With transition-state theory on r²SCAN+rVV10, we obtain for the reaction Ru(EtCp)2 → C14H17Ru* + H* (by C-H scission; Ru(EtCp)2 = bis(ethylcyclopentadienyl)ruthenium) on clean Ru(10-10) surface (A = 0.92 nm², P = 10 Pa) (remark: this method missed its lab check on sticking probabilities; assumes that the H is carried off; crowded by its periodic images; its electronic state is in doubt; r2SCAN+rVV10's magnetism here may be an artefact; the adsorbed molecule has a nearly broken bond) a base-10 logarithm of the per-site net rate in s⁻¹ at 150 °C, assuming no competing reactions of 4.2, a base-10 logarithm of the per-site net rate in s⁻¹ at 250 °C, assuming no competing reactions of 4.1, a base-10 logarithm of the per-site net rate in s⁻¹ at 350 °C, assuming no competing reactions of 4.1 and a base-10 logarithm of the per-site net rate in s⁻¹ at 450 °C, assuming no competing reactions of 4.1.
Calculations on the reaction O-H* + HfCl4 → O-HfCl3* + HCl at a full inhibitor layer of (dimethylamino)trimethylsilane (bound by SiMe3(NMe2) + H* → SiC3H9* + C2H7N; 2.5 per nm²) on alpha-cristobalite SiO2(101) with 4.9 surface hydroxyls per nm² present as single silanols (lateral cell area: 1.63 nm²) with HSE06-D3(BJ)//r²SCAN+rVV10 (remark: not checked against measurements; from a constrained structure, not a true saddle; the true top may be higher) yield a transition-state energy relative to the separated reactants of 0.27 eV and a change in transition-state energy due to the inhibitor (inhibited − uninhibited, most favorable site on each) of 1.18 eV.
With HSE06-D3(BJ)//r²SCAN+rVV10, we obtain for the reaction O-H* + GaCl3 → O-GaCl2* + HCl on a-HfO2 (6.7 OH/nm²) (lateral cell area: 1.19 nm²) (remark: r2SCAN+rVV10 missed its lab check on barriers; a lower path may exist; one patch of a glass that a learned potential made; the products lie above the transition state; the saddle covers only an earlier part of the step) a transition-state energy relative to the separated reactants of -1.35 eV.
Calculations on the reaction [C4H6O2]H* + RuO4 → [C4H6O2]ORuO2(OH)* at a full inhibitor layer of butanoic acid (bound by nPrCOOH → C4H7O2* + ½ H2; 5.6 per nm²) on clean (100) surface of TiN (A = 1.78 nm², P = 10 Pa) with transition-state theory on rev-vdW-DF2//r²SCAN+rVV10 (remark: not checked against measurements; an unconfirmed saddle; each molecule is taken to wait as the bound ion; its electronic state is in doubt; the adsorbed precursor is ionized, so this holds only at about one per cell; with estimated vibrations) yield an Arrhenius activation energy of the reaction from the adsorbed state at 250 °C of 1.44 eV, a base-10 logarithm of the unimolecular rate constant from the adsorbed state in s⁻¹ at 250 °C of -3.1 and a log10 of the forward rate per site in s⁻¹ at 250 °C, ignoring the reverse reaction of -5.8.